Simulation summary

At the r²SCAN on r²SCAN+rVV10 geometries level, a surface Si atom (bonded to 2 Si, and to Cl and P of the adsorbate; 0.1 Å below the adsorbate-free surface's top heavy atom) beside reacted PCl3 (split into P (on Si) and 3 × Cl (on Si)) on p(2×2) asymmetric-dimer reconstruction of clean Si(100) (coverage 0.85 per nm²) (remark: other products may be lower) shows a ground-state QTAIM charge of Si of 1.17 e and a Bader charge on core-ionised Si, counting the hole's positive charge of -0.24 e.

According to DFT (r2SCAN), the C-H pair (C(O)–H(i)) in α-quartz silicon dioxide (charge -1) has an avg. Bader charge (2 Si sites, 2.0 Å from defect center) of 3.09 e, a Bader charge of one O atom 2.7 Å from the defect center of -1.63 e, an avg. Bader charge (3 O sites, 2.9 Å from defect center) of -1.62 e, an avg. Bader charge (2 O sites, 3.0 Å from defect center) of -1.62 e, a Bader charge of one Si atom 3.1 Å from the defect center of 3.23 e and a Bader charge of one O atom 3.1 Å from the defect center of -1.62 e.